crystal	case	method	remark	overall barrier height (greatest energy of any state above any preceding one, desorption steps included) [eV]
hydroxylated bixbyite In2O3(111), with 3.4 bridging OH per nm²	etch step *In + *OH + HF(g) + H2O(g) → *In-F + H2O(g) + H2O(g) (HF turning OH into H2O, with H2O as the proton's relay), 1.78 nm² cell	HSE06-D3(BJ)//r2SCAN+rVV10	not checked against measurements; a higher saddle may lie on the way; includes a rearrangement after desorption; no saddle was found; the barrier from the intact adsorbed state is unknown	1.86